First-principles data

1. cubic F6 Ge1 Mn1 (#225): r2SCAN+U shifted to the HSE06 gap onset of direct absorption at 10 per μm 6.52 eV, direct absorption at 589 nm 0.00 per μm, efficiency of an ideal solar cell 0.5 μm thick by direct absorption 0.0 %
2. monoclinic Cu2 O10 Se2 Tl1 (#12): r²SCAN electrons per atom (filled shells, Se 4p) 1.4, band centre from the Fermi level (filled shells, Se 4p) -6.18 eV, electrons per atom (filled shells, O 2p) 4.8, band centre from the Fermi level (filled shells, O 2p) -3.20 eV
3. orthorhombic In1 Ru1 Sc1 (#63): r²SCAN electrons per atom (filled shells, In 5p) 2.3, band centre from the Fermi level (filled shells, In 5p) -3.21 eV
4. tetragonal Ag2 Ga1 Sb1 Se4 (#82): r2SCAN+rVV10 shifted to the HSE06 gap theoretical onset above band gap 0.39 eV, onset of direct absorption at 10 per μm 1.83 eV, direct absorption at 589 nm 33 per μm, efficiency of an ideal solar cell 0.5 μm thick by direct absorption 20.4 %
5. trigonal Cu2 Fe1 Ga1 O4 (#164): r2SCAN+U electrons per atom (filled shells, Ga 4p) 0.8, band centre from the valence band top (filled shells, Ga 4p) -5.58 eV, electrons per atom (filled shells, O 2p) 5.1, band centre from the valence band top (filled shells, O 2p) -4.74 eV
6. Ca(O2)Br (C2/m): r2SCAN shifted to the HSE06 gap onset of direct absorption at 10 per μm 1.97 eV, efficiency of an ideal solar cell 0.5 μm thick by direct absorption 20.6 %
7. C14H26Mo2N3NaO17 (P1): HSE theoretical band gap 3.68 eV
8. triclinic Li2 O40 P12 Pb9 (#2): r2SCAN shifted to the HSE06 gap refractive index at long wavelengths 1.82, electronic permittivity 3.32, refractive index at 589 nm 1.85, birefringence at long wavelengths 0.016, birefringence at 589 nm 0.018, Abbe number 41